Calculated properties

Formula & System & Method & Remark & Result \\
\hline
clean (0001) facet of Ru & reaction AlMe2(OiPr) → AlMe(OiPr)* + Me* (AlMe2(OiPr) = isopropoxodimethylaluminium) at a full inhibitor layer of aniline (bound by aniline → C6H6N* + ½ H2; 1.9 per nm²), less one molecule per cell,, simulation cell cross-section 1.57 nm² & optB88-vdW//r2SCAN+rVV10 & not checked against measurements; from a constrained structure, not a true saddle & transition-state energy referenced to the reactants at infinite separation -2.16 eV \\
non-crystalline SiO2 with 4.1 surface OH groups per square nanometer & reaction O-H* + CoCp2 → O-Co(C5H5)* + CpH (CoCp2 = bis(cyclopentadienyl)cobalt) at a full inhibitor layer of (dimethylamino)trimethylsilane (bound by SiMe3(NMe2) + H* → SiC3H9* + C2H7N; 2.8 per nm²), simulation cell cross-section 1.45 nm² & HSE06-D3(BJ)//r2SCAN+rVV10 & not checked against measurements; a higher saddle may lie on the way; from a constrained structure, not a true saddle; one patch of a glass that a learned potential made; the slab has a lower form & transition-state energy referenced to the reactants at infinite separation 2.84 eV; energy barrier with respect to the adsorbed state 3.37 eV; ΔE_TS, inhibited minus uninhibited surface, each at its best site 2.70 eV \\
β-Si3N4(0001) with 6.0 OH/nm² and 6.0 NH/nm² & reaction O-H* + HfCl4 → O-HfCl3* + HCl at a full inhibitor layer of bis(dimethylamino)dimethylsilane (bound by SiMe2(NMe2)2 + H* → SiC4H12N* + C2H7N; 2.0 per nm²), less one molecule per cell,, simulation cell cross-section 1.50 nm² & rev-vdW-DF2//r2SCAN+rVV10 & not checked against measurements; from a constrained structure, not a true saddle; the slab has a lower form & transition-state energy referenced to the reactants at infinite separation -0.06 eV; energy barrier with respect to the adsorbed state 1.38 eV; ΔE_TS, inhibited minus uninhibited surface, each at its best site -0.36 eV \\
clean (110) facet of W & reaction [C2H3O2]* + Hf(NEtMe)4 → NEtMe* + [C2H3O2]Hf(NEtMe)3* (Hf(NEtMe)4 = tetrakis(ethylmethylamido)hafnium) at a full inhibitor layer of acetic acid (bound by AcOH → C2H3O2* + ½ H2; 7.4 per nm²), simulation cell cross-section 1.48 nm² & r2SCAN+rVV10 & not checked against measurements; a surface atom is drawn up, over an unknown barrier; from a constrained structure, not a true saddle & transition-state energy referenced to the reactants at infinite separation 7.57 eV; energy barrier with respect to the adsorbed state 8.25 eV \\
amorphous HfO2 with 6.7 OH per nm² & reaction O-[C4H12NSi]* + HfCp(NMe2)3 → O-Hf(C5H5)(NMe2)2* + [C4H12NSi]NMe2 (HfCp(NMe2)3 = (cyclopentadienyl)tris(dimethylamido)hafnium) at a full inhibitor layer of bis(dimethylamino)dimethylsilane (bound by SiMe2(NMe2)2 + H* → SiC4H12N* + C2H7N; 1.7 per nm²), less one molecule per cell,, 1.19 nm² cell & ωB97M-V//r2SCAN+rVV10 & not checked against measurements; from a constrained structure, not a true saddle; one patch of a glass that a learned potential made & transition-state energy referenced to the reactants at infinite separation 0.42 eV; energy barrier with respect to the adsorbed state 2.01 eV \\